First-principles data

Formula  Space group  Case  Functional  Remark  Result
Ni₃Pt₄Si₈Ti  Pm  Ru on the Pt site (site 2 of 4), 1 in 8  PBEsol  -  electronic density of states near the Fermi level (within about 0.4 eV) 0.408 states/eV per atom
CNTa₂  P6̄m2  neutral antisite C on the N sublattice, 32-atom cell  v2-sregTM  -  electronic density of states near the Fermi level (within about 0.4 eV) 0.546 states/eV per atom
lanthanum orthoferrite  Pnma  As on the O site (5-fold site), 1 in 24  PBEsol  -  electronic density of states near the Fermi level (within about 0.4 eV) 0.515 states/eV per atom; electron spin polarization in an energy window around E_F -62.96 %; net spin magnetisation per cell 24.24 Bohr magnetons; maximum local spin moment 3.056 Bohr magnetons
Al₂HfMg  P4/mmm  neutral antisite Mg on the Hf sublattice, 32-atom cell  HSE06  -  electronic density of states near the Fermi level (within about 0.4 eV) 0.278 states/eV per atom
YSi3  I4/mmm  Co substituting for Si (site 2 of 2), 1 in 24  BEEF-vdW  -  electronic density of states near the Fermi level (within about 0.4 eV) 0.372 states/eV per atom
ScTi2VO6  R3  neutral Ti vacancy (site 2 of 2), 40-atom cell  PBEsol  -  electronic density of states near the Fermi level (within about 0.4 eV) 0.414 states/eV per atom; electron spin polarization in an energy window around E_F 35.31 %; net spin magnetisation per cell 10.76 Bohr magnetons; maximum local spin moment 1.619 Bohr magnetons
Ag₂Al₃Ni  P6̄m2  neutral Al interstitial, 24-atom cell  HSE06  -  electronic density of states near the Fermi level (within about 0.4 eV) 0.235 states/eV per atom
Ga₂Pt₄Sr  P4₂/mnm  -  r2SCAN  -  electronic density of states near the Fermi level (within about 0.4 eV) 0.360 states/eV per atom
Sr3Ag11  C2/m  Y substituting for Sr (16-fold site), 1 in 6  PBEsol  -  electronic density of states near the Fermi level (within about 0.4 eV) 0.376 states/eV per atom
Mg₂Mo₃O₈  P6₃mc  Cd on the Mg site (6-fold site), 1 in 4  PBEsol  doubtful: a label or description may not fit the structure that was computed  electronic density of states near the Fermi level (within about 0.4 eV) 0.091 states/eV per atom
SnTi₃  Pm3̄m  Mn on the Ti site, 1 in 24  BEEF-vdW  -  electronic density of states near the Fermi level (within about 0.4 eV) 1.513 states/eV per atom; electron spin polarization in an energy window around E_F 0.33 %; maximum local spin moment 3.225 Bohr magnetons
AgPdSc  Cmcm  -  optB88-vdW  -  electronic density of states near the Fermi level (within about 0.4 eV) 0.496 states/eV per atom
Hf2FeSi2  C2/m  As substituting for Si (next to 1 Fe, 7 Hf and 1 Si), 1 in 12  r2SCAN  -  electronic density of states near the Fermi level (within about 0.4 eV) 0.504 states/eV per atom
Co₃Fe₃Ni₂  Fmmm  -  N12  -  electronic density of states near the Fermi level (within about 0.4 eV) 1.127 states/eV per atom; electron spin polarization in an energy window around E_F -28.80 %; maximum local spin moment 2.510 Bohr magnetons
Au₅Sc  P6̄2m  Ga on the Au site (next to 10 Au and 2 Sc), 1 in 30  HSE06  -  electronic density of states near the Fermi level (within about 0.4 eV) 0.395 states/eV per atom
CoInMg₃  P4/mmm  -  HSE06  -  electronic density of states near the Fermi level (within about 0.4 eV) 0.370 states/eV per atom; Γ-point frequency of the computational cell's topmost phonon branch 386.4 1/cm
NiAs-type titanium(II) sulfide  -  Se on the S site, 12.5% Se  LDA  -  electronic density of states near the Fermi level (within about 0.4 eV) 0.556 states/eV per atom
Hf₂MgPd₉  P4/mmm  neutral antisite Mg on the Hf sublattice, 24-atom cell  r2SCAN  -  electronic density of states near the Fermi level (within about 0.4 eV) 0.647 states/eV per atom
AgSr₄  R3̄m  Pd on the Ag site, 1 in 7  HSE06  -  electronic density of states near the Fermi level (within about 0.4 eV) 0.841 states/eV per atom
AgCu₃Zn₄  P4/mmm  neutral antisite Zn on the Cu sublattice (site 3 of 3), 32-atom cell  r2SCAN+SOC  -  electronic density of states near the Fermi level (within about 0.4 eV) 0.243 states/eV per atom
vanadium(II) sulfide  P6̄m2  -  TASK  -  electronic density of states near the Fermi level (within about 0.4 eV) 0.662 states/eV per atom
Ge₆Ni₆Zr  P3̄1m  -  LDA  -  electronic density of states near the Fermi level (within about 0.4 eV) 0.625 states/eV per atom
hP12-tungsten diboride  -  -  PBEsol  -  electronic density of states near the Fermi level (within about 0.4 eV) 0.264 states/eV per atom
AlMgY₄Zn₂  R3̄m  Sc on the Y site (14-fold site), 1 in 16  r2SCAN  -  electronic density of states near the Fermi level (within about 0.4 eV) 0.760 states/eV per atom
Au₃Sr₇  P6₃mc  neutral Sr vacancy (site 2 of 3), 40-atom cell  r2SCAN+SOC  -  electronic density of states near the Fermi level (within about 0.4 eV) 0.762 states/eV per atom
CaScSb  P4/nmm  -  SCAN  -  electronic density of states near the Fermi level (within about 0.4 eV) 0.839 states/eV per atom
AuSn  Pnma  -  PBEsol  -  electronic density of states near the Fermi level (within about 0.4 eV) 0.408 states/eV per atom
Ca₂Pt₃Si₄Ta  C222  Au on the Pt site (4-fold site), 1 in 9  vdW-DF2  -  electronic density of states near the Fermi level (within about 0.4 eV) 0.464 states/eV per atom
BiCLa₃  Pm3̄m  -  r2SCAN  -  electronic density of states near the Fermi level (within about 0.4 eV) 0.702 states/eV per atom; modulus of rigidity (Hill average) 39.52 GPa; VRH Young's modulus 98.41 GPa; single-crystal elastic constant C11 130.8 GPa; single-crystal elastic constant C12 31.13 GPa; single-crystal elastic constant C44 33.83 GPa
Au₄Si₄Y₃  Immm  -  r2SCAN  -  electronic density of states near the Fermi level (within about 0.4 eV) 0.333 states/eV per atom
NbCrNi14  P4/mmm  Mn substituting for Ni (site 1 of 5), 1 in 28  PBEsol  -  electronic density of states near the Fermi level (within about 0.4 eV) 1.390 states/eV per atom; electron spin polarization in an energy window around E_F -3.47 %; net spin magnetisation per cell 10.41 Bohr magnetons; maximum local spin moment 3.200 Bohr magnetons
MgNi6Ga8  R-3  neutral Ni-on-Ga antisite (11-fold site), 30-atom cell  SOGGA  -  electronic density of states near the Fermi level (within about 0.4 eV) 0.453 states/eV per atom